DFT results

We ran hybrid DFT (HSE06) on copper on the titanium site (Cu(Ti)) in anatase titanium dioxide (charge -1, spin 1, about D2d symmetry, nucleus: Cu with 6 O at 1.96 to 1.99 Å, part of the defect and with the most spin) (remark: not checked against measurements) and found that its nuclear quadrupole coupling constant e²qQ/h of ⁶³Cu is 13.5 MHz and its quadrupolar asymmetry parameter ηQ is 0.00.

We ran hybrid DFT (HSE06) on copper on the silicon site (Cu(Si)) in sinoite (disilicon dinitride oxide) (charge -2, spin 1/2, about C1 symmetry, nucleus: Cu with 1 O at 1.85 Å and 3 N at 1.89 to 2.02 Å, part of the defect and with the most spin) (remark: not checked against measurements) and found that its nuclear quadrupole coupling constant e²qQ/h of ⁶³Cu is 104 MHz and its quadrupolar asymmetry parameter ηQ is 0.75.

We ran DD-PBE0 on HSE06 geometries on copper on the hafnium site (Cu(Hf)) in monoclinic hafnium oxide (space group P2_1/c) (charge -1, spin 1, about C1 symmetry, nucleus: Cu with 6 O at 1.92 to 2.31 Å, part of the defect and with the most spin) (remark: not checked against measurements; the ground state is unsure) and found that its nuclear quadrupole coupling constant e²qQ/h of ⁶³Cu is -10.8 MHz.

When copper on the indium site (Cu(In)) in bixbyite indium oxide (space group Ia-3) (charge -1, spin 1/2, on the In site with 6 O at a mean 2.19 Å, about C2 symmetry, nucleus: Cu with 4 O at 1.99 to 2.17 Å, part of the defect and with the most spin) is calculated with hybrid DFT (HSE06) (remark: not checked against measurements), the nuclear quadrupole coupling constant e²qQ/h of ⁶³Cu is 111 MHz and the quadrupolar asymmetry parameter ηQ is 0.10.

When copper on the silicon site (Cu(Si)) in α-quartz silica (charge +1, spin 2, about C2 symmetry, nucleus: Cu with 4 O at 1.74 to 1.99 Å, part of the defect and with the most spin) is calculated with r2SCAN on HSE06 geometries (remark: not checked against measurements; a lower, rearranged state exists), the nuclear quadrupole coupling constant e²qQ/h of ⁶³Cu is -35.8 MHz.

When copper on the titanium site (Cu(Ti)) in antiferrodistortive strontium titanate (charge -2, spin 1/2, about C1 symmetry, nucleus: Cu with 6 O at 1.98 to 2.11 Å, part of the defect and with the most spin) is calculated with r2SCAN on HSE06 geometries (remark: not checked against measurements; some of the distortion may be the host's own), the nuclear quadrupole coupling constant e²qQ/h of ⁶³Cu is -128 MHz.

When Cu on Hf's site in HfZrO4 (space group Pc) (polar orthorhombic phase, Hf and Zr in alternate (001) planes, charge -2, spin 1/2, about C1 symmetry, nucleus: Cu with 5 O at 1.99 to 2.21 Å, part of the defect and with the most spin) is calculated with PBEsol on HSE06 geometries (remark: not checked against measurements), the nuclear quadrupole coupling constant e²qQ/h of ⁶³Cu is 92.2 MHz.

We ran hybrid DFT (HSE06) on a substitutional copper impurity (Cu(C)) in diamond (carbon) (charge -2, spin 1/2, about Cs symmetry, nucleus: Cu with 6 C at 1.78 to 2.49 Å, part of the defect and with the most spin) (remark: not checked against measurements) and found that its nuclear quadrupole coupling constant e²qQ/h of ⁶³Cu is -144 MHz and its quadrupolar asymmetry parameter ηQ is 0.16.